The V(O)× defect (site 2 of 2) in LuSi2TaO8 (space group I-4m2, #119) (supercell size: 36 atoms, reference: pure elements) was studied in r2SCAN meta-GGA, where its formation energy E_f equals 5.7 eV. Within HSE06 hybrid DFT, InHg2RbTe4 (space group I222, #23) is found to have an E_f of -0.5 eV atom⁻¹.